HSE gives the (100) facet of ordered Sn₀.₂₅Si₀.₇₅ [Pmmn] (H-passivated thin film, t = 12.1 Å) a z_max − z_min of the non-H nuclei in the slab of 10.22 Å and a smallest separation between two non-hydrogen atoms of 2.340 Å. HISS predicts that a (100) film of Mn3Ga2Al2 (about 8 Å thick (on the ordered crystal's own axes)) has an electronic density of states near the Fermi level (within about 0.2 eV) of 0.389 states/eV per atom, a spin polarization near the Fermi level of -25.89 % and a largest atomic spin magnetic moment of 4.025 Bohr magnetons. DFT-LDA predicts that Zr2AsN [P4/mmm] has a cell volume per atom of 16 Å^3/atom. EV93 predicts that the (101̄0) facet of scandium sesquisulfide [R3̄c] (5.5 Å thick layer) has a computed electronic band gap of 2.1 eV. When bulk Sc2S3 (Fddd) is measured, the band gap is 2.78 eV. r²SCAN gives the (100) surface of Cs2Tl3Cl5 [C2/m] (20.0 Å film) a computed electronic band gap of 3.3 eV. optB86b-vdW gives Ti₂NiZn₅ [I4/mmm] an electronic density of states near the Fermi level (within about 0.4 eV) of 0.659 states/eV per atom. GGA-PBEsol gives a two-dimensional crystal of RhPCl₂ (remark: doubtful) an ionization potential (IP) of 6.9 eV. r²SCAN predicts that a neutral Sn-on-Ni antisite (next to 10 Ni and 2 Sn) in Ni5Sn [R32] (24-atom cell) (remark: doubtful) has a net spin magnetization integrated over the cell of 3.639 Bohr magnetons. r²SCAN gives Au(Zn) (next to 4 Te) in ordered ZnS₀.₂Se₀.₄Te₀.₄ [I4̄m2] (1-in-15 replacement) a lattice constant a of 4.084 Å, a lattice parameter c of 29.21 Å, a mean dopant–neighbour distance over the 4 closest atoms of 2.684 Å and a per-atom volume change ΔV/V0 of 0.398 %. rev-vdW-DF2 predicts that Na(Pt) in 1T-platinum(IV) sulfide (1-in-9 replacement) has a lattice constant a of 3.615 Å, a lattice parameter c of 4.886 Å, a mean dopant–neighbour distance over the 6 closest atoms of 2.653 Å and a per-atom volume change ΔV/V0 of -0.427 %. vdW-DF-C09 gives neutral V(Ni) in Ca₃Ni₄Sn₄ [I4̄3m] (supercell size: 33 atoms, reference: pure elements) (remark: doubtful: it includes the strain energy of another functional's geometry) an energy of formation of 0.7 eV. r2SCAN+rVV10 gives Pt(Pd) in MnFe₂Pd₂Ni₇ [P4̄m2] (1-in-8 replacement) an electronic density of states near the Fermi level (within about 0.4 eV) of 0.540 states/eV per atom, a spin polarization near the Fermi level of -47.97 %, a net spin magnetization integrated over the cell of 64.2 Bohr magnetons and a largest atomic spin magnetic moment of 3.881 Bohr magnetons. r²SCAN predicts that the (101̄0) facet of CaScBi₂ [R3̄m] (12.2 Å thick layer) has an avg. NN distance rNN of 2.985 Å, a vertical distance between the film's topmost and bottommost nuclei of 10.96 Å and a smallest interatomic separation of 2.767 Å. HISS+SOC gives the (100) facet of CsNaHgTe₂ [I4̄m2] (7.1 Å thick layer) a computed minimum vertical band gap of 1.256 eV. TASK gives a (101̄0)-oriented slab of Y₃NiIn₅ (≈13-Å-thick layer with the outermost In substituted by Tl, indices in the ordered crystal's lattice basis) (remark: doubtful: the run may have ended in a false, metastable or unconverged electronic or spin state) a work function Φ of 3.2 eV. r²SCAN gives the (101̄1) facet of Ru₆Pt [R3̄m] (9.3 Å thick layer) a computed electronic band gap of 0.0 eV. r2SCAN+rVV10 gives Ti₅MnIr₆ [Immm] an electronic density of states near the Fermi level (within about 0.4 eV) of 0.582 states/eV per atom, a spin polarization near the Fermi level of -15.03 % and a largest atomic spin magnetic moment of 3.825 Bohr magnetons. GGA-PBEsol gives Ti₄Mo₅ [I4/mmm] a cell volume per atom of 16 Å^3/atom. r2SCAN+rVV10 predicts that the (010) surface of CuPS [Pnma] (7.1 Å film) has an electron affinity χ of 5.3 eV. HISS gives Re(Cu) in Au₃Cu [Pm3̄m] (1-in-8 replacement) an electronic density of states near the Fermi level (within about 0.4 eV) of 0.321 states/eV per atom. DFT-LDA gives IrAl₆Si₂ [P6̄2m] a computed electronic band gap of 0.0 eV. HSE gives Na(Ca) (4-fold site) in Ca₃SnF₂ [Cmcm] (1-in-12 replacement) a computed widest DOS gap near the Fermi level EF of 1.271 eV, a computed energy gap between occupied and unoccupied states of 0.000 eV, a net spin magnetization integrated over the cell of 1 Bohr magnetons and a largest atomic spin magnetic moment of 0.200 Bohr magnetons. GGA-PBEsol predicts that CaAu4Ag2 [I4/mmm] has an electronic density of states near the Fermi level (within about 0.2 eV) of 0.327 states/eV per atom, a G_VRH of 26.84 GPa, a Young's modulus E in the Hill approximation of 74.58 GPa, a C11 of 147.6 GPa, a C12 of 99.72 GPa and a C13 of 82.26 GPa. r²SCAN predicts that the (11-20) surface of NaIrS2 [P-3m1] (9.1 Å film) has an avg. NN distance rNN of 2.434 Å, a vertical distance between the film's topmost and bottommost nuclei of 7.535 Å and a smallest interatomic separation of 2.257 Å. DFT-LDA predicts that the (101) facet of Ta₂Nb₂Ru [I4/mmm] (9.4 Å thick layer) has an electronic density of states near the Fermi level (within about 0.2 eV) of 0.756 states/eV per atom. r²SCAN gives a (100)-oriented slab of Ir₃Co (roughly 8 Å in thickness, outermost Co sites occupied by Rh) a net magnetization of 0.3 μB per atom. r²SCAN predicts that a neutral C interstitial in Co2Al3Si [Fd-3m] (24-atom cell, from the pure elements) has an energy of formation of 2.6 eV. r²SCAN predicts that the (100) facet of HfPd₂Cu [I4/mmm] (9.8 Å thick layer) has an avg. NN distance rNN of 2.734 Å, a vertical distance between the film's topmost and bottommost nuclei of 7.898 Å and a smallest interatomic separation of 2.708 Å. EV93 gives the (112̄0) facet of WCoNi₂Si₅ [P3m1] (7.5 Å thick layer) a work function Φ of 4.4 eV. HSE gives the (010) facet of Cs₂CdAsH [P2₁/m] (6.7 Å thick layer) an ionization potential (IP) of 2.5 eV. GAM predicts that N(O) in Fr₂VOF₅ [I4mm] (1-in-4 replacement) (remark: doubtful: it includes the strain energy of another functional's geometry) has a ΔE_sub of 5.2 eV. r²SCAN predicts that Sn₂PbTeO₄Br₂ [Amm2] has a cell volume per atom of 20 Å^3/atom.